monoclinic Sn2CaRb2Se4 (space group C2/m, no. 12) was studied in PET-OMat-S (machine-learned potential) (remark: without LO-TO splitting), where its highest Γ-point phonon frequency equals 205 cm-1.
Within PET-MAD-S 1.6 (machine-learned potential), tetragonal Pd3RhSc4 (space group P4/mmm, no. 123) (remark: without LO-TO splitting) is found to have a highest Γ-point phonon frequency of 269 cm-1.
The (100) surface of BaMgO2 (space group P4/nmm) (11.8 Å film) was studied in HISS, where its ionization energy equals 5.38 eV.
a tetragonal InZn2Au2(100) slab (space group P4/mbm, no. 127) (film 3.9 angstroms in thickness) was studied in PBEsol+SOC, where its surface formation energy equals 0.99 J/m2.
Zn substituting for Au in A15 Ta3Au (space group Pm-3n) (1 in 8) was studied in PET-OMAD-S (machine-learned potential), where its substitution energy equals 0.47 eV.
Within LDA, an In substitutional on Ge in hexagonal Mn3Ge (space group P63/mmc, no. 194) (dopant: In, 25%) is found to have a DOS within ~0.4 eV of EF of 1.333 states/eV per atom, a spin polarization around the Fermi energy of 42.10 %, a total spin magnetic moment of the cell of 15 μ_B and a maximum site-projected spin moment of 1.296 μ_B.
Within r²SCAN, Al2GaB3N6 (space group P31m) is found to have an enthalpy of formation of -0.96 eV per atom.
an orthorhombic Cu2Ti(010) slab (space group Cmcm, no. 63) (film 4.5 angstroms in thickness) was studied in SCAN+rVV10 (remark: doubtful: it includes the strain energy of another functional's geometry), where its surface formation energy equals 1.89 J/m2.
Within PBEsol, the (100) surface of Cd4HgO5 (space group C2/m) (4.8 Å film) is found to have an EA of 4.51 eV.
Within optPBE-vdW, a rhombohedral SnAg6Mg8(11-20) slab (space group R-3, no. 148) (film 8.0 angstroms in thickness) is found to have a calculated VBM–CBM gap of 0.00 eV.
Within r²SCAN, K2NiCl5 (space group I4mm) is found to have a lattice parameter a of 7.010 Å, a lattice constant c of 8.910 Å, a crystal density of 2.383 g/cm3, an average nearest-neighbour interatomic distance of 2.497 Å and an average distance d_avg from K to the 10 nearest atoms of 3.379 Å.
Within HSE06, the (11-20) surface of PdAuNiSn2 (space group P3m1) (4.4 Å film) (remark: doubtful: it includes the strain energy of another functional's geometry) is found to have a surface formation energy of 0.90 J/m2.